Simulation summary

r²SCAN+rVV10 run on monoclinic AsOF (P2_1/c, no. 14) finished: Bader volume averaged over As sites = 16.2 Å³, Bader volume averaged over O sites = 15.0 Å³, Bader volume averaged over F sites = 16.2 Å³
DFT (r2SCAN) run on cubic Hf6Zn6N (Fd-3m, no. 227) finished: Bader volume averaged over Hf sites = 17.0 Å³, Bader volume averaged over Zn sites = 16.2 Å³, Bader volume averaged over N sites = 11.9 Å³
r²SCAN+rVV10 run on SrTe2 (I4/mcm) finished: Bader volume averaged over Sr sites = 20.1 Å³, Bader volume averaged over Te sites = 41.6 Å³
r²SCAN+rVV10 run on trigonal Y3C2 (P-3m1, no. 164) finished: Bader volume averaged over Y sites = 20.7 Å³, Bader volume averaged over C sites = 21.5 Å³
r²SCAN+rVV10 run on trigonal SrCd2As2 (P-3m1, no. 164) finished: Bader volume averaged over Sr sites = 19.5 Å³, Bader volume averaged over Cd sites = 21.8 Å³, Bader volume averaged over As sites = 32.0 Å³
r²SCAN+rVV10 run on monoclinic C8H8CuN4NaO2Se4 (P2_1/c, no. 14) finished: Bader volume averaged over Na sites = 9.6 Å³, Bader volume averaged over Cu sites = 13.3 Å³, Bader volume averaged over C sites = 9.3 Å³, Bader volume averaged over O sites = 22.2 Å³, Bader volume averaged over N sites = 16.7 Å³, Bader volume averaged over H sites = 4.3 Å³
r²SCAN+rVV10 run on rhombohedral Mn3PS8 (R-3m, no. 166) finished: Bader volume averaged over Mn sites = 8.8 Å³, Bader volume averaged over P sites = 10.2 Å³, Bader volume averaged over S sites = 22.9 Å³
DFT (r2SCAN) run on triclinic Cu3(P2O7)2 (P-1, no. 2) finished: Bader volume averaged over Cu sites = 9.3 Å³, Bader volume averaged over P sites = 2.8 Å³, Bader volume averaged over O sites = 14.4 Å³
DFT (r2SCAN) run on monoclinic Ba2Rh2In3 (C2/m, no. 12) finished: Bader volume averaged over Ba sites = 28.4 Å³, Bader volume averaged over Rh sites = 25.5 Å³, Bader volume averaged over In sites = 25.7 Å³
DFT (r2SCAN) run on Ti5NiSn2 (Pm) finished: Bader volume averaged over Ti sites = 13.4 Å³, Bader volume averaged over Ni sites = 17.5 Å³, Bader volume averaged over Sn sites = 26.5 Å³
DFT (r2SCAN) run on Mg2Rh3Sb2 (R3m) finished: Bader volume averaged over Mg sites = 5.6 Å³, Bader volume averaged over Rh sites = 21.1 Å³, Bader volume averaged over Sb sites = 23.4 Å³
DFT (r2SCAN) run on monoclinic V7P4 (C2/m, no. 12) finished: Bader volume averaged over V sites = 10.2 Å³, Bader volume averaged over P sites = 17.0 Å³
r²SCAN+rVV10 run on monoclinic La2Y3ScTe6 (C2/m, no. 12) finished: Bader volume averaged over La sites = 24.2 Å³, Bader volume averaged over Y sites = 17.4 Å³, Bader volume averaged over Sc sites = 13.7 Å³, Bader volume averaged over Te sites = 40.8 Å³
DFT (r2SCAN) run on orthorhombic FeNi2 (Immm, no. 71) finished: Bader volume averaged over Fe sites = 10.4 Å³, Bader volume averaged over Ni sites = 11.2 Å³
r²SCAN+U+rVV10 run on triclinic RbCo2PdBr8 (P-1, no. 2) finished: Bader volume averaged over Rb sites = 30.3 Å³, Bader volume averaged over Co sites = 13.8 Å³, Bader volume averaged over Pd sites = 15.5 Å³, Bader volume averaged over Br sites = 33.8 Å³
DFT (r2SCAN) run on Ta2NiP (P21/m) finished: Bader volume averaged over Ta sites = 14.1 Å³, Bader volume averaged over Ni sites = 13.0 Å³, Bader volume averaged over P sites = 15.8 Å³
r²SCAN+rVV10 run on triclinic Ag2AsPSe4 (P1, no. 1) finished: Bader volume averaged over Ag sites = 23.3 Å³, Bader volume averaged over As sites = 23.0 Å³, Bader volume averaged over P sites = 21.8 Å³, Bader volume averaged over Se sites = 28.3 Å³
DFT (r2SCAN) run on tetragonal TiSnSe (P4/nmm, no. 129) finished: Bader volume averaged over Ti sites = 11.7 Å³, Bader volume averaged over Sn sites = 23.0 Å³, Bader volume averaged over Se sites = 26.3 Å³
DFT (r2SCAN) run on paraelectric PbBi2Nb2O9 finished: Bader volume averaged over Pb sites = 18.5 Å³, Bader volume averaged over Bi sites = 18.9 Å³, Bader volume averaged over Nb sites = 8.8 Å³, Bader volume averaged over O sites = 12.8 Å³
DFT (r2SCAN) run on triclinic Gd3(BO3)S3 (P-1, no. 2) finished: Bader volume averaged over Gd sites = 15.6 Å³, Bader volume averaged over B sites = 1.5 Å³, Bader volume averaged over O sites = 13.8 Å³, Bader volume averaged over S sites = 26.6 Å³
DFT (r2SCAN) run on monoclinic Ca3Ag2Sn4 (C2/m, no. 12) finished: Bader volume averaged over Ca sites = 15.5 Å³, Bader volume averaged over Ag sites = 23.7 Å³, Bader volume averaged over Sn sites = 36.1 Å³
r²SCAN+rVV10 run on cubic DyPo (Fm-3m, no. 225) finished: Bader volume averaged over Dy sites = 19.5 Å³, Bader volume averaged over Po sites = 42.0 Å³
DFT (r2SCAN) run on Ru2SeS3 (P21) finished: Bader volume averaged over Ru sites = 14.1 Å³, Bader volume averaged over Se sites = 17.3 Å³, Bader volume averaged over S sites = 16.0 Å³
r²SCAN+rVV10 run on monoclinic HgIn2Te2 (P2_1/m, no. 11) finished: Bader volume averaged over Hg sites = 32.2 Å³, Bader volume averaged over In sites = 22.2 Å³, Bader volume averaged over Te sites = 37.1 Å³
r²SCAN+rVV10 run on monoclinic KYSnSe4 (P2_1, no. 4) finished: Bader volume averaged over K sites = 22.4 Å³, Bader volume averaged over Y sites = 15.8 Å³, Bader volume averaged over Sn sites = 19.4 Å³, Bader volume averaged over Se sites = 37.5 Å³
r²SCAN+rVV10 run on rhombohedral ordered Rb0.5Na0.5CaI3 (R3, no. 146) finished: Bader volume averaged over Rb sites = 29.9 Å³, Bader volume averaged over Na sites = 11.0 Å³, Bader volume averaged over Ca sites = 14.7 Å³, Bader volume averaged over I sites = 56.5 Å³
DFT (r2SCAN) run on orthorhombic BaRh (Cmcm, no. 63) finished: Bader volume averaged over Ba sites = 30.1 Å³, Bader volume averaged over Rh sites = 30.8 Å³
r²SCAN+rVV10 run on C8H16Cl2N2OPtS (P-1) finished: Bader volume averaged over N sites = 13.9 Å³, Bader volume averaged over H sites = 6.2 Å³, Bader volume averaged over Pt sites = 22.2 Å³, Bader volume averaged over C sites = 8.7 Å³, Bader volume averaged over O sites = 16.7 Å³, Bader volume averaged over S sites = 10.0 Å³
r²SCAN+U run on La2CoScO6 (Fm-3m) finished: Bader volume averaged over La sites = 17.9 Å³, Bader volume averaged over Co sites = 6.7 Å³, Bader volume averaged over Sc sites = 7.4 Å³, Bader volume averaged over O sites = 11.5 Å³
DFT (r2SCAN) run on NdCo2B2 (P21/c) finished: Bader volume averaged over Nd sites = 17.8 Å³, Bader volume averaged over Co sites = 12.3 Å³, Bader volume averaged over B sites = 10.0 Å³
DFT (r2SCAN) run on RhPd5Pt4 (C2/m) finished: Bader volume averaged over Rh sites = 13.9 Å³, Bader volume averaged over Pd sites = 14.4 Å³, Bader volume averaged over Pt sites = 16.1 Å³
r²SCAN+rVV10 run on monoclinic Hf2TiS6 (C2/m, no. 12) finished: Bader volume averaged over Hf sites = 11.9 Å³, Bader volume averaged over Ti sites = 8.9 Å³, Bader volume averaged over S sites = 26.7 Å³